Computed values

PBEsol on HSE06 geometries predicts that the complex formed by a Sc-for-Si substitution and a F-for-C substitution in 4H-SiC (4H polytype, charge +1, spin 1/2, on the hexagonal site of C and the quasi-cubic site of Si, about Cs symmetry, nucleus: C with 4 Si at 1.86 to 1.90 Å, 1.86 Å from the atom with the most spin, mean of 2 alike) has a ¹³C isotropic hyperfine parameter a_iso of 3.25 MHz, a b(¹³C) (where A∥ = a + 2b) of 3.73 MHz and a ∫(ρ↑ − ρ↓) dV over the atom's Voronoi cell of 0.037 electrons.
PBEsol ΔSCF on r2SCAN+rVV10 geometries predicts that a C atom (in C5HF6O2; bonded to O and 2 C; one of 2 alike) of reacted hexafluoroacetylacetone (enol) (split into C5HF6O2 (on Zn) and H (on O)) on fluorinated wurtzite-phase ZnO(101̄0) carrying 11.9 F/nm² (surface coverage 0.75 nm⁻²) (remark: not checked against measurements; the surface is metastable, as it has a lower form; other products may be lower; less sure, as electrons probably drifted into a level that the hole pulls down) has a core-level C 1s binding-energy shift (relative to C bonded to O and 2 C in gaseous Hhfac, a mean over 2 such atoms) of -0.94 eV.
DFT-HSE06 predicts that a Sn-for-Hf substitution in hafnon (HfSiO₄) (N↑ − N↓ equivalent to 0 μB at q = 0 and 1 μB at q = -1) (remark: one charge is never the lowest (negative U)) has a (0/1−) charge transition level above the VBM of 5.19 eV and a (0/1−) charge transition level below the CBM of 2.05 eV.
DFT-HSE06 gives a Co-for-Al substitution in cubic ordered Ga₀.₂₅Al₀.₇₅P (P4̄3m) (ordered alloy) (remark: this method missed its lab check on levels) a zero-phonon line (ZPL) for electron capture at q = 0 of 1.94 eV, a Franck–Condon shift for electron capture at charge 0 of 0.18 eV, a mean phonon energy of the q → q − 1 electron-capture transition with q = 0 of 36 meV, a Huang–Rhys factor S (lower bound, electron capture, q = 0) of 5.1, a classical barrier for electron capture by multiphonon emission at a center of charge 0 of 4.20 eV and an emission maximum assuming radiative electron capture by a center of charge 0 of 1.76 eV.